- Ti2N [P42/mnm], Si migration by the vacancy mechanism, on Ti's site, paired with a vacancy of Ti: r2SCAN (remark: this method missed its lab check) Q at fixed vacancy concentration 1.73 eV
- TiAl3 [I4/mmm], iron diffusion by exchange with a vacancy, on Al's site, paired with a vacancy of Al: RPBE on r²SCAN geometries (remark: the same calculation in r2SCAN missed its lab check; an upper bound) Q at fixed vacancy concentration 0.72 eV
- RuAl [Pm-3m], iron diffusion by exchange with a vacancy, on Al's site, paired with a vacancy of Al: PBEsol on r²SCAN geometries (remark: the same calculation in r2SCAN missed its lab check; the vacancy wasn't relaxed in its final electronic state) Q at fixed vacancy concentration 4.03 eV
- NbC [Fm-3m], molybdenum diffusion by exchange with a vacancy, on Nb's site, paired with a vacancy of Nb: optB86b-vdW on r²SCAN geometries (remark: the same calculation in r2SCAN missed its lab check) Q at fixed vacancy concentration 4.60 eV
- NiAl [Pm-3m], germanium diffusion by exchange with a vacancy, on Al's site, paired with a vacancy of Al: PBEsol on r²SCAN geometries (remark: the same calculation in r2SCAN missed its lab check; an upper bound) Q at fixed vacancy concentration 1.78 eV